DFT results

Formula & Space group & Case & Method & Result \\
\hline
Na2S & P3m1 & - & HSE06 hybrid DFT & theoretical band gap 3.34 eV \\
Na2BaP4O12 & P4/nbm & - & r2SCAN meta-GGA & net moment 0.00 μB per atom \\
Na2LaFeO6 & P21/m & - & r2SCAN+U & mass that the first step gives off as O2 4.8 % \\
K2SiO3 (potassium metasilicate) & C2/m & element: O & r2SCAN meta-GGA & mean screening shift of O 1s 2.79 eV \\
RaCd2As2 & I4/mmm & - & HSE06 with spin-orbit coupling & excess of the least direct gap over the band gap by HSE06 with spin-orbit coupling 0.00 eV; narrowing of HSE06's band gap by spin-orbit coupling 0.05 eV \\
Cs2NaYCl6 (cesium sodium yttrium chloride) & Fm-3m & - & HSE06 hybrid DFT & theoretical band gap 6.51 eV \\
BaAgSF & P4/nmm & - & r2SCAN meta-GGA & energy of formation -2.27 eV per atom \\
Cu2ZnTiS4 & I-4 & - & HSE06 hybrid DFT & theoretical band gap 1.78 eV \\
OsSe2 & Pa-3 & - & r2SCAN meta-GGA & bulk modulus 172 GPa \\
KLiS & P4/nmm & - & r2SCAN+rVV10 & energy of formation -1.44 eV per atom \\
Na3LaMg6As6 & R-3 & - & r2SCAN meta-GGA & net moment 0.00 μB per atom \\
LaCoPH & P4/nmm & - & r2SCAN meta-GGA & theoretical band gap 0.00 eV \\